Mo(321) with adsorbed cyclo-C(CH2CH3)CH2CH2CH2CH2CH | detailed balance with unit sticking on r²SCAN+rVV10//rev-vdW-DF2 (remark: the same calculation in rev-vdW-DF2 missed its lab check on binding energies) | log10(kd/s⁻¹) for desorption at 200 °C: -5.9 | log10(kd/s⁻¹) for desorption at 300 °C: -1.7 | log10(kd/s⁻¹) for desorption at 400 °C: 1.3
gas-phase dissociative ionization e⁻ + GeMeEt → GeEt⁺ + CH3 + 2 e⁻ | ωB97M-V//ωB97X-D3(BJ) (remark: not checked against measurements) | thermodynamic threshold energy at 0 K: 9.48 eV
Pca21-phase Hf0.5Zr0.5O2 with germanium on 6.25% of its cation sites and charge-uncompensated vacancies on 1.56% of its O sites, no applied stress, one SQS realization with cell contents Hf15Zr15Ge2O63 | DFT-PBEsol (remark: not checked against measurements) | K_VRH: 193 GPa | isotropic aggregate shear modulus, (GV + GR)/2: 95 GPa
gas-phase reaction Hf(CH3O)(MeCp)2(CH3) + Si(NH2)4 → Hf(CH3O)(MeCp)2(NH2) + Si(CH3)(NH2)3, second reactant: a molecular model of an amino group; surface modeled: silicon nitride | ωB97M-V//ωB97X-D3(BJ) (remark: not checked against measurements) | heat of reaction ΔH at 298 K: -17.5 kJ mol⁻¹ | ΔrG(100 °C, 1 bar): -24.9 kJ mol⁻¹ | ΔrG(200 °C, 1 bar): -27.1 kJ mol⁻¹ | ΔrG(300 °C, 1 bar): -29.4 kJ mol⁻¹ | ΔrG(400 °C, 1 bar): -31.6 kJ mol⁻¹
loss of one H atom from adsorbed CH3CHC to the surface, forming CH2CHC* and H*, on Si-terminated TiSi2 (C54) (111) | harmonic transition-state theory on RPBE//rev-vdW-DF2 | log10 kf(200 °C) in s⁻¹: 0.0 | log10 kf(300 °C) in s⁻¹: 2.3 | log10 kf(400 °C) in s⁻¹: 3.9 | lg(k_rev/s⁻¹) at 300 °C, site-normalised, unit coverages: 6.4
transition state in the aqueous cleavage of the In-O bond of In(OH)2(H2O)-OSn(OH)3 (a cluster model of an oxide of In, Ga, Zn or Sn, such as IGZO or ITO) by water, 3 further explicit waters, in pure water, hydrolysis; at this point: In-O breaks | ωB97M-V/SMD//B3LYP-D4 | Wiberg bond index (WBI) for the In-O bond to the departing group: 0.08 | intrinsic atomic orbital (IAO) charge on the In center: 1.61 e | leaving-oxygen IAO charge: -0.88 e
Cu(100) with 1.0 Br per nm² on its terrace, etch step *CuBr + *Br → CuBr2(g) (the Cu is an adatom, and takes Br from the terrace), 1.01 nm² cell | RPBE//r²SCAN+rVV10 (remark: not checked against measurements) | ΔE_rxn (to adsorbed products): 0.10 eV
wurtzite Al0.75Sc0.25N with Ca on 2.08% of the cation sites and Hf on 2.08% of the cation sites, stress-free, one quasi-random Al34Sc12HfCaN48 cell, uniform polarization reversal through the layered hexagonal structure | r²SCAN+rVV10 | average relative displacement of anions and cations on polarization reversal: 1.088 Å | anion effective charge Z_eff averaged over its displacement: -3.00 e
wurtzite CdSe (space group P63mc), interstitial C | r²SCAN+rVV10 | Bader charge on C for defect charge state q = +3: -0.60 e | Bader charge on C for defect charge state q = +2: -0.59 e | Bader charge on C for defect charge state q = +1: -0.71 e | Bader charge on C for defect charge state q = 0: -0.80 e
α-cristobalite SiO2 (101) with silanol number αOH = 4.9 nm⁻² (single silanols), Al atom (in AlCl2; bonded to 2 Cl, and to 2 O of the surface) of the adsorbed product of the step O-H* + AlCl3 → O-AlCl2* + HCl, surface coverage 0.61 nm⁻² | r²SCAN ΔSCF on r²SCAN+rVV10 geometries (remark: not checked against measurements; the product may have lower forms) | Al 2p3/2 chemical shift referenced to the aluminum atom bonded to 3 Cl in the free AlCl3 molecule: -1.62 eV | Al 2p3/2 BE shift, initial-state part (reference: Al bonded to 3 Cl in gas-phase AlCl3): -1.01 eV | screening contribution to the Al 2p3/2 binding energy shift with respect to Al bound to 3 Cl atoms in gaseous AlCl3: -0.61 eV
the aqueous equilibrium [Cu(OH)3(H2O)2]⁻ ⇌ [Cu(OH)4]²⁻ + H2O + H⁺ | PBE0-D3(BJ)/SMD//B3LYP-D4 with 12 explicit outer waters (remark: the same calculation in ωB97M-V/SMD missed its lab check; the method's mean absolute error on like measurements is 2.2 log units) | ionisation constant pKa at 25 °C: 11.3
gaseous SiH3Cl, partial pressure 10 Pa in 100 Pa of N2 | unimolecular rate theory on ωB97M(2)//PBE0-D3(BJ) (remark: the same calculation in ωB97M-V missed its lab check on main-group rates) | log10 k_uni (k_uni in s⁻¹, summed over all one-step decomposition channels) at 100 °C: -25.2 | log10 k_uni (k_uni in s⁻¹, summed over all one-step decomposition channels) at 200 °C: -17.2 | log10 k_uni (k_uni in s⁻¹, summed over all one-step decomposition channels) at 300 °C: -12.1 | log10 k_uni (k_uni in s⁻¹, summed over all one-step decomposition channels) at 400 °C: -8.5 | temperature at which the overall one-step unimolecular dissociation rate reaches 0.01 s⁻¹: 725 °C